Simulation summary

DFT (LDA) gives a neutral missing germanium atom (site 9 of 11) in monoclinic SnGe11Si2 (#8) (42-atom cell) a net spin moment of the cell of 0.000 μB and a largest spin moment on one atom of 0.000 μB.
DD-PBE0 predicts that a scandium-for-hafnium substitution in vacancy-ordered double perovskite rubidium hexachlorohafnate (1 in 4) (remark: doubtful) has a net spin moment of the cell of 1 μB.
DFT (PBEsol) predicts that a silicon-for-antimony substitution in orthorhombic Y3SbO7 (#63) (1 in 4) has a net spin moment of the cell of 1 μB and a largest spin moment on one atom of 0.275 μB.
DFT (PBEsol) predicts that a tungsten-for-cadmium substitution in rocksalt cadmium monosulfide (1 in 16) (remark: doubtful: the moment doesn't fit the electron count, so bands are partly filled on this k-mesh) has a net spin moment of the cell of 3.231 μB and a largest spin moment on one atom of 1.732 μB.
DFT (PBEsol) gives a manganese-for-iron substitution in monoclinic FeSbSe (#14) (1 in 12) a net spin moment of the cell of 1 μB and a largest spin moment on one atom of 0.989 μB.
optB88-vdW+U predicts that a silver-for-molybdenum substitution in scheelite-type barium molybdate(VI) (1 in 4) has a net spin moment of the cell of 3 μB and a largest spin moment on one atom of 0.561 μB.
DFT (r2SCAN) gives a cobalt-for-zinc substitution (site 1 of 2) in monoclinic zinc diarsenide (1 in 8) a net spin moment of the cell of 3 μB and a largest spin moment on one atom of 2.169 μB.
DFT (LDA) gives H substituting for O (6-fold site) in A-type Y2O3 (P-3m1) (3.7% H) a net spin moment of the cell of 0.926 μB and a largest spin moment on one atom of 0.097 μB.
DFT (PBEsol) gives an iron-for-cadmium substitution in chalcopyrite cadmium germanium diarsenide (1 in 8) (remark: doubtful: the moment doesn't fit the electron count, so bands are partly filled on this k-mesh) a net spin moment of the cell of 3.852 μB and a largest spin moment on one atom of 2.881 μB.
DFT (r2SCAN) predicts that a vanadium-for-zirconium substitution in cubic Ba2ZrPdO6 (#225) (1 in 4) (remark: doubtful) has a net spin moment of the cell of 0.407 μB and a largest spin moment on one atom of 0.100 μB.
WC gives a neutral missing cadmium atom (site 1 of 6) in trigonal Cd3ZnS4 (#156) (48-atom cell) (remark: doubtful: the moment doesn't fit the electron count, so bands are partly filled on this k-mesh) a net spin moment of the cell of 0.662 μB and a largest spin moment on one atom of 0.128 μB.
DFT (r2SCAN) predicts that Na substituting for Ba (8-fold site) in Ba3Sn2O7 (P2/m) (1 in 6) has a net spin moment of the cell of 1 μB and a largest spin moment on one atom of 0.276 μB.
r2SCAN+D3(BJ) gives a lithium-for-zinc substitution (site 4 of 5) in monoclinic Mg3Zn5S5Se3 (#6) (1 in 10) (remark: doubtful) a net spin moment of the cell of 0.413 μB and a largest spin moment on one atom of 0.084 μB.
r2SCAN+rVV10 predicts that Sn substituting for Bi in AgBiF4 (I41md) (1 in 4) has a net spin moment of the cell of 1 μB and a largest spin moment on one atom of 0.202 μB.
N12 predicts that a sodium-for-barium substitution in rhombohedral barium metatitanate (1 in 9) (remark: doubtful) has a net spin moment of the cell of 0.999 μB.
r2SCAN+D4 predicts that a neutral missing phosphorus atom in tetragonal GaB4P4Sb (#82) (30-atom cell) has a net spin moment of the cell of 0.926 μB and a largest spin moment on one atom of 0.290 μB.
DFT (PBEsol) gives a barium-for-yttrium substitution in orthorhombic lanthanum yttriate (#62) (12.5% Ba) a net spin moment of the cell of 1 μB and a largest spin moment on one atom of 0.167 μB.
DFT (PBEsol) predicts that an iron-for-iridium substitution in trigonal SrIr2O6 (#162) (1 in 6) (remark: doubtful: two programs disagree under PBEsol) has a net spin moment of the cell of 4.606 μB.
PBEsol+SOC predicts that N substituting for O (next to 2 Ge) in YAlGeO5 (Pbam) (1 in 20) has a net spin moment of the cell of 1 μB, a largest spin moment on one atom of 0.440 μB and a largest orbital moment on one atom, in size of 0.001 μB.
DFT (PBEsol) gives a phosphorus-for-oxygen substitution (next to 4 Gd) in gadolinium titanate pyrochlore (1 in 28) a net spin moment of the cell of 57 μB and a largest spin moment on one atom of 6.853 μB.
PBEsol+SOC predicts that a neutral Ge vacancy in YAlGe2O7 (C2) (33-atom cell) has a net spin moment of the cell of 3.995 μB, a largest spin moment on one atom of 1.103 μB and a largest orbital moment on one atom, in size of 0.006 μB.
DFT (LDA) gives a neutral Pb-on-Se antisite (site 3 of 3) in Pb5SSe3Te (Cm) (30-atom cell) a net spin moment of the cell of 0.001 μB and a largest spin moment on one atom of 0.000 μB.
AK13 gives a rhodium-for-copper substitution in delafossite ScCuO2 (#166) (1 in 13) (remark: doubtful) a net spin moment of the cell of 0.005 μB and a largest spin moment on one atom of 0.001 μB.
AM05 predicts that a neutral missing gallium atom (site 1 of 4) in rhombohedral Ga3As2Sb (#146) (24-atom cell) (remark: doubtful) has a net spin moment of the cell of 0.200 μB and a largest spin moment on one atom of 0.034 μB.